DFT results

Task: estimate the LAK on r²SCAN geometries result for an O atom (bonded to 3 In; 2.66 Å from the defect) at an O vacancy holding two H (charge 0; as two H on metals; the missing O was bonded to 1 In, 1 Ga and 1 Zn; nearest metals Ga at 1.7 Å, Zn at 2.1 Å, In at 2.2 Å, Zn at 3.4 Å and Ga at 3.5 Å) in amorphous In-Ga-Zn oxide (In:Ga:Zn = 2:1:2) (remark: such values missed their lab check; a learned potential made the glass).
Answer: ¹⁷O NMR quadrupolar coupling parameter C_Q 5.62 MHz

Task: estimate the r²SCAN+rVV10 on rescaled rev-vdW-DF2 geometries result for a single Ga-for-Si substitution 5.1 Å under the mixed Si–Ti termination of Ti$_5$Si$_3$(0001) (remark: the same calculation in rev-vdW-DF2 missed its lab check on pure metals; the slab may have a lower magnetic state).
Answer: ΔE for host + GaH$_3$(g) → host with Ga in place of one Si + 3/2 H$_2$(g) + Si(s) -0.75 eV

Task: estimate the RPBE on r²SCAN geometries result for Pd$_{\mathrm{N}}$ in hexagonal tantalum mononitride [P-62m, no. 189] (remark: not checked against measurements; may not be converged with the cell's size).
Answer: defect formation energy of dissolved Pd, chemical potentials set by bulk Pd and N$_2$ 7.11 eV

Task: estimate the rev-vdW-DF2 result for an adsorbed Sb monomer on the clean (001) surface of beta-Mo$_2$N.
Answer: nearest-neighbor Mo distance at the lowest-energy site 2.82 Å, adatom height at the lowest-energy site, relative to the outermost atom of the clean surface 1.66 Å, Bader partial charge at the energetically preferred site -0.35 e and absolute Hirshfeld spin moment of the adatom at its most stable site 0.00 μ_B